DFT results

Si, antimony–vacancy pair (E center), charge -2, spin 1/2, about D3d symmetry, nucleus: Si with 3 Si at 2.34 to 2.39 Å and 1 Sb at 2.82 Å, with the most spin, mean of 6 alike
functional: r2SCAN on HSE06 geometries
remark: probably depends on the cell's size; sensitive to the k-mesh
net spin on the atom (in its Voronoi cell): 0.068 electrons

4H-CSi, complex formed by a boron-for-carbon substitution and an oxygen-for-carbon substitution, 4H polytype, charge 0, spin 1/2, on the hexagonal site of C and the quasi-cubic site of C, about Cs symmetry, nucleus: Si with 3 C at 1.86 to 1.87 Å, with the most spin
functional: HSE06
net spin on the atom (in its Voronoi cell): 0.453 electrons
net s spin on the atom (in its PAW sphere): 0.041 electrons
net p spin on the atom (in its PAW sphere): 0.192 electrons